DFT results

| compound | symmetry | case | method | result |
|---|---|---|---|---|
| Y2LuAlS6 | R3 | - | DFT (LDA) | hole mass (harmonic mean over directions) 0.499 m_e |
| orthorhombic Sc2Ru4BCSi2 | Amm2 | - | AM05 | volume 13.0 Å³ per atom |
| PdAu3 | I4/mmm | - | DFT (LDA) | density of states within about 0.2 eV of the Fermi level 0.321 states/eV per atom; mean Fermi velocity 9.354 10⁵ m/s |
| BaCa3Ag4Sn4 | C2 | - | DFT (r2SCAN) | formation energy -0.55 eV per atom |
| tetragonal TiSi4C5 | I-4 | - | GFN1-xTB (tight binding) | volume 11.3 Å³ per atom |
| monoclinic Ga2Se2S | Cm | - | r2SCAN+D3(BJ) | lattice constant a 19.21 Å; lattice constant b 3.752 Å; lattice constant c 6.153 Å; density 4.934 g/cm³; mean distance to the nearest neighbour 2.377 Å; β of the conventional cell 90.66 ° |
| Sr2Ag3 | Immm | on the lattice of Sr2Pd3 | DFT-PBEsol | mean distance to the nearest neighbour 2.827 Å; mean distance from the Ag site to its first shell of neighbours 2.933 Å |
| Ba2Sr2InGa3Al4 | I4mm | +3% shear strain between [110] and [001] | DFT (r2SCAN) | theoretical band gap 0.00 eV |
| Ti4CN3 | Pmmm | on the lattice of Zr4CN3 | optB88-vdW | density of states within about 0.2 eV of the Fermi level 0.581 states/eV per atom |
| Ba2PdPtH8 | C2/m | - | optB88-vdW | formation energy -0.52 eV per atom |
| trigonal Zr2CN | P3m1 | - | DFT (r2SCAN) | formation energy -1.55 eV per atom |
| InB3Sb2As2 | R3m | - | PET-OMAD-S (machine-learned potential) | formation energy 0.29 eV per atom |